Simulation summary

Q: What does r²SCAN+rVV10 with HSE06 band edges give for P$_\text{i}$ in stibnite Sb$_{2}$S$_{3}$ (Pnma, No. 62) (in the growth that favours it most, with chemical potentials relative to the elements of 0 eV for P) (remark: a lower state may be missing; not checked against measurements)?
A: The formation energy E$_{f}$ of the defect with charge +4 for a Fermi level at the top of the valence band is -2.03 eV, the formation energy E$_{f}$ of the defect with charge +3 for a Fermi level at the top of the valence band is -1.67 eV, the formation energy E$_{f}$ of the defect with charge +1 for a Fermi level at the top of the valence band is 0.25 eV, the formation energy E$_{f}$ of the defect with charge 0 for a Fermi level at the top of the valence band is 1.65 eV, the formation energy E$_{f}$ of the defect with charge -1 for a Fermi level at the top of the valence band is 2.35 eV and the formation energy E$_{f}$ of the defect with charge -2 for a Fermi level at the top of the valence band is 4.46 eV.

Task: estimate the DFT (LDA) result for tetragonal P42/nmc Hf$_{0.5}$Zr$_{0.5}$O$_{2}$ with Sc substituting 3.12% of the cation sites and F substituting 1.56% of the anion sites (stress-free, one quasi-random Zr16Hf15ScO63F cell) (remark: the same calculation in r2SCAN+rVV10 missed its lab check).
Answer: ΔE vs. Pca2_1 42.1 meV per formula unit

Task: estimate the optB86b-vdW on r²SCAN geometries result for vacancy-mediated Zr diffusion in orthorhombic Mo$_{2}$C (Pbcn, No. 60) (on Mo's site, paired with a vacancy of Mo, axes a < c < b, rich limits set by the pure elements or spontaneous vacancies, ignoring other compounds) (remark: the same calculation in r2SCAN missed its lab check; diffusion in real samples may be far faster).
Answer: diffusion activation energy at the equilibrium vacancy concentration under Mo-rich conditions 5.31 eV and diffusion activation energy at the equilibrium vacancy concentration under C-rich conditions 5.03 eV

Task: estimate the RPBE+D4 result for diffusion of the interstitial H along the coincidence interface of tetragonal MoSi2(110) with two sheets of graphene (matched at 4:13 surface cells, rotated by 13.9°, graphene strained by 2.1% and 1.8%) (remark: the same calculation in r2SCAN missed its lab check; an idealized interface).
Answer: segregation energy referenced to the identical defect in bulk MoSi$_{2}$ (negative values favor segregation) -1.04 eV

Task: estimate the DFT-r2SCAN result for substitutionally Hf-doped Zn$_{2}$SnO$_{4}$ (P$_{4122}$) (12.5% of Sn sites, 1.5×10²¹ cm⁻³) (periodic array of neutral dopants, at the undoped r2SCAN lattice, no spin-orbit coupling) (remark: the same calculation in HSE06 missed its lab check).
Answer: calculated bandgap shift upon doping, measured between the host-like band edges 0.162 eV

Q: What does harmonic transition-state theory on optB88-vdW//rev-vdW-DF2 give for the elementary step SiH$_{2}$I$_{2}$* → SiH$_{2}$I* + I* on the Si termination of Mo$_{3}$Si(110) at 17.0 nm⁻² O precoverage (1.35 nm² cell) (remark: the same calculation in rev-vdW-DF2 missed its lab check on clean surfaces' barriers; the surface itself rearranges; the layer rearranges into a lower form than its reference; it may split as it lands; the layer has a lower arrangement that the search missed; counts from the reactant's rearranged layer; the top may be too high, as its layer is in a higher form than the reactant's; the search may have missed a lower arrangement of the layer; may include a further rebuilding of the surface; only an estimate, as no saddle converged)?
A: The log₁₀ of the forward rate constant k$_{f}$ (s⁻¹) at 200 °C is -0.5, the log₁₀ of the forward rate constant k$_{f}$ (s⁻¹) at 300 °C is 1.9 and the log₁₀ of the forward rate constant k$_{f}$ (s⁻¹) at 400 °C is 3.6.

Q: What does DFT-HSE06 give for the Sr$_\text{Hf}$-Ti$_\text{Hf}$ complex in HfZrO$_{4}$ (Pc, No. 7) (an ordered alloy, in its lowest form at each charge) (remark: the pair may not be bound; the supercell may bias an open shell's anisotropy; not checked against measurements)?
A: The change in defect formation energy at -1.5% volumetric strain under hydrostatic deformation, charge state -3, Fermi level at the VBM is 316 meV, the change in defect formation energy at +1.5% volumetric strain under hydrostatic deformation, charge state -3, Fermi level at the VBM is -307 meV, the formation energy at -2% (001) biaxial strain relative to the unstrained crystal, charge state -3, Fermi level at the valence band maximum is 400 meV, the formation energy at +2% (001) biaxial strain relative to the unstrained crystal, charge state -3, Fermi level at the valence band maximum is -474 meV, the change in defect formation energy at -1% strain under uniaxial stress along [100], charge state -3, Fermi level at the VBM is 14 meV and the change in defect formation energy at +1% strain under uniaxial stress along [100], charge state -3, Fermi level at the VBM is -32 meV.

Task: estimate the r²SCAN+rVV10 result for the etch step (*NH)SiF(CH3)2 + HF(g) → *NH2 + SiF2(CH3)2(g) (HF breaking the last Si-N back bond) on α-cristobalite SiO$_{2}$(101) at a single-silanol coverage of 4.9 groups/nm² (1.63 nm² cell).
Answer: ZPE correction to the activation energy from the adsorbed state -0.06 eV, ΔE$_{ZPE}$ of the transition state vs. separated reactants 0.02 eV, vibrational zero-point correction to ΔE$_{ads}$ of the unreacted molecule 0.08 eV and zero-point correction ΔE$_{ZPE}$ to the energy of reaction from isolated reactants to isolated products 0.07 eV

Task: estimate the r²SCAN+rVV10 result for W$_\text{Pb}$ in rock-salt PbSe (Fm$\bar{3}$m, No. 225).
Answer: nearest-neighbor W-Se distance (charge state +4) 2.53 Å, off-center displacement of W (charge state +4) 0.02 Å, nearest-neighbor W-Se distance (charge state +3) 2.58 Å, off-center displacement of W (charge state +3) 0.06 Å, nearest-neighbor W-Se distance (charge state +2) 2.61 Å and off-center displacement of W (charge state +2) 0.05 Å

Q: What does HSE06 ΔSCF on r²SCAN+rVV10 geometries give for an Al atom (bonded to C and 2 Cl, and to 3 O of the surface) of intact adsorbed AlMeCl2 on bare α-Al2O3(0001) (coverage 0.73 per nm²) (remark: its lab check passed, but had no case like this; its calibration, in a metal, may not carry over)?
A: The Al 2p3/2 core ionization energy (relative to the vacuum level of the surface with no adsorbate, calibrated using one experimental peak) is 80.27 eV.

Q: What does r²SCAN+rVV10 give for the reaction Si(SiH3)4(g) → Si(SiH3)3* + SiH3* (dissociative adsorption) at two bonded surface atoms (bare Si and bare Si) on otherwise H-covered Si(110) (1.25 nm² cell) (remark: its k-points omit Γ, so the gap may be too wide)?
A: The vacuum-aligned highest occupied eigenvalue of the initial slab is -5.14 eV and the E$_{LUMO}$ of the slab vs. vacuum (before the step) is -4.16 eV.

Task: estimate the transition-state theory with Eckart tunneling on ωB97M-V//ωB97X-D3(BJ) result for the protolytic cleavage of a ligand from AlH(CH$_{3}$)$_{2}$ by CH$_{3}$CH(CH$_{3}$)OH yielding Al(CH$_{3}$CH(CH$_{3}$)O)(CH$_{3}$)$_{2}$ and H$_{2}$ in the gas phase (remark: this method missed its lab check on rates; overstated, as the saddle lies below the reactants).
Answer: common logarithm of the high-pressure limiting rate coefficient in cm³ molecule⁻¹ s⁻¹ at 100 °C -10.8, common logarithm of the high-pressure limiting rate coefficient in cm³ molecule⁻¹ s⁻¹ at 200 °C -11.7, common logarithm of the high-pressure limiting rate coefficient in cm³ molecule⁻¹ s⁻¹ at 300 °C -12.3 and common logarithm of the high-pressure limiting rate coefficient in cm³ molecule⁻¹ s⁻¹ at 400 °C -12.7

Task: estimate the RPBE result for Mn-segregated Ru(0001)/TiN(001) coincidence interface (one solute atom per 1.01 nm², matched at 16:11 surface cells, rotated by 4.3°, TiN strained by 3.1% and -0.2%) (remark: the same calculation in r2SCAN missed its lab check; an idealized interface, with no sites tried inside the TiN).
Answer: Rice-Wang strengthening energy per solute atom (positive = strengthening, negative = embrittling), solute remaining on the Ru surface 0.03 eV

Q: What does r²SCAN+rVV10 give for the reaction Si-CH3 + H2S → Si-SH + CH4 of one molecule with one Si-CH3 bond in p-OSG (SiCOH) with 2 CH3 per 3 Si (cell composition Si$_{27}$C$_{18}$O$_{45}$H$_{54}$) (at one 1.84 Å bond picked as typical, with the attacked Si bonded to O at 1.62, O at 1.62, O at 1.64 and C at 1.84 Å, and the leaving C to H at 1.09, H at 1.09, H at 1.10 and Si at 1.84 Å at angles of 111°, 111° and 111° to the bond, in the product) (remark: the glass is a bond-switching model)?
A: The Si–S_mol distance at the attacked Si is 2.12 Å.

Task: estimate the TASK on r²SCAN+rVV10 geometries result for (0001)-oriented wurtzite Al$_{0.67}$Sc$_{0.33}$N between short-circuited titanium-terminated TiN(111) electrodes (8 cation planes thick, ordered alloy with zigzag chains of the rarer cation, rock-salt TiN strained to fit the film, abrupt single-domain model, with 1/3 H added for each outermost cation at its top interface) (remark: not checked against measurements; the electrode is strained by up to 5.6%).
Answer: shift in the average of the top and bottom electron barriers on switching the polarization from down to up -0.21 eV

Task: estimate the ωB97M-V/SMD//B3LYP-D4 with no outer waters result for aqueous [Ga(H2PO4)3(H2O)3] (octahedral, singlet, ligand bound by 3 phosphoryl O, protonated at phosphoryl O ×6; ligand, in any protonation state: phosphate) (remark: a structure keeps a stray imaginary mode).
Answer: HOMO energy -10.869 eV, LUMO energy level (E$_{LUMO}$, potentially a diffuse state) 0.428 eV, Gibbs energy of solvation in a continuum solvent -289.2 kJ/mol and dipole moment 26.95 D